r²SCAN run on Ga-Zn-O in the amorphous phase (Ga:Zn at. ratio 1:2), nearest metal to an H on metal at an O vacancy holding two H (charge +2) (remark: such values missed their lab check; a learned potential made the glass) finished: arithmetic mean of the unsigned ⁷¹Ga quadrupole couplings C_Q (eQV_zz/h) at 4 such gallium sites = 16.6 MHz, ⁷¹Ga QCC magnitude (C_Q), min. of 4 sites where the metal is Ga = 11.7 MHz, max abs(C_Q) of ⁷¹Ga for 4 sites with Ga as that atom = 19.5 MHz, std. dev. (1σ) of abs(C_Q) for ⁷¹Ga over 4 sites where the atom is Ga = 3.5 MHz